- HfH2S2 (C2/m), on the lattice of HfH2Se2: rev-vdW-DF2 bulk modulus B 11 GPa
- Sc₅Ni (C2/m), at 4 GPa: MS-B86bl electronic density of states near the Fermi level (within about 0.2 eV) 1.225 states/eV per atom
- Ta₄V₃W (P4/mmm): PET-OMAD-S (machine-learned potential) frequency of the lowest Γ-point optical mode (negative values denote imaginary frequencies) 37.23 1/cm
- moganite (SiO₂): r²SCAN me* 0.50 m_0; vs experiment: SiO2 (amorphous): electron mass = 0.5 m_e (film, tunnelling effective mass, thermally grown thin oxide, Fowler-Nordheim tunnelling)
- UPdZn (P-62m): SevenNet-0 (machine-learned potential) (remark: not the ground state) volume per atom 19 Å³/atom
- Ga₃B₅N₆Sb₂ (Pm): r2SCAN+rVV10 formation energy per atom -0.1 eV per atom
- Rb2ScSbTe4 (P2/m): GGA-PBEsol volume per atom 35 Å³/atom
- KYbBr3 (Pm-3m), +1.5% biaxial strain in the (111) plane: GGA-PBEsol me* 0.36 m_0
- RbCuGeF6 (P312): LDA me* 0.69 m_0
- Hf3Nb3N4O6 (Amm2): PBEsol+DMFT max. long-lived d moment (PM state) 0.339 μB, max. d-shell μ_inst 1.575 μB, effective mass enhancement 1.248
- CaCuCl₆ (R-3): SevenNet-0 (machine-learned potential) bulk modulus B 20 GPa
- V3Cr3RhGa (R3), on the lattice of V3Mo3RhGa: LDA electronic density of states near the Fermi level (within about 0.2 eV) 1.256 states/eV per atom, spin polarisation near the Fermi level 1.77 %, largest on-site spin moment 1.234 μB
- Sr (Im-3m): vdW-DF2 C44 17.35 GPa, Poisson's ratio (Voigt–Reuss–Hill average) 0.221; vs experiment: Sr (Fm-3m): Poisson's ratio = 0.284
- LuScSb (I4/mmm): r²SCAN C33 155.4 GPa, C44 40.32 GPa, Poisson's ratio (Voigt–Reuss–Hill average) 0.263, longitudinal wave speed cL in a polycrystal 4.158 km s⁻¹, aggregate shear-wave velocity VS 2.357 km s⁻¹, θD^el 268.6 K
- La4Cd4SiGe3 (C2): r²SCAN formation energy per atom -0.6 eV per atom
- AgCu₄NiSn₂ (Pm), -1% biaxial strain in the (010) plane: r²SCAN longest center-to-vertex distance in the Ag coordination polyhedron 2.857 Å, out-of-plane strain normal to (010) 0.964 %